Compound & Symmetry & Case & Functional & Result \\
\hline
Mg₂Zn₂S₃Se & Amm2, #38 & under biaxial strain of +1% in the (100) plane & GGA-PBE & distance from S to its farthest first-shell neighbor 2.496 angstrom; out-of-plane strain ε⊥ for the (100) orientation -0.725 % \\
LiCdO₂ & R-3m, #166 & - & SevenNet-l3i5 (machine-learned potential) & elastic stiffness c44 17.16 GPa; Poisson's ratio (Hill) 0.356; polycrystalline longitudinal elastic wave velocity vl 4.377 km/s; polycrystalline transverse sound velocity 2.071 km/s; elastic-constant Debye temperature TD 307.9 K \\
cubic caesium lead chloride & Pm-3m, #221 & - & LDA & calculated Eg 1.44 eV \\
W₂BSi & P-6m2, #187 & - & revPBE & E_form -0.04 eV per atom \\
RuCu2Al & R-3m & - & GGA-PBE & mean density of states in a window of roughly ±0.2 eV centred on EF 0.612 states/eV per atom \\
K₂TaNbO₆ & R3m, #160 & under biaxial strain of -4.5% in the (11-20) plane & LDA & volume per atom 11.7 Å3/atom \\
MoS₂ (moly disulfide) & - & two-dimensional crystal, in-plane uniaxial ε = +1.6%, ⊥ shortest lattice translation & GGA-PBE & electron affinity (EA) 4.39 eV \\
CaOsS3 & Pnma & - & GGA-PBE & mean density of states in a window of roughly ±0.4 eV centred on EF 0.747 states/eV per atom; ΔE relative to I4/mcm -94.53 meV atom⁻¹ \\
Ca₂GaTaN₄ & P4mm, #99 & - & MACE-MPA-0+D3(BJ) (machine-learned potential) & E_form -1.06 eV per atom \\
In₃NP₂ & Pm, #6 & - & r²SCAN & volume per atom 21.9 Å3/atom \\
NaLaZr2O6 & Fm-3m & - & GGA-PBE & E_form -3.08 eV per atom \\
ScBCO & - & two-dimensional crystal & GGA-PBEsol & conduction-band effective mass 1.04 m_e \\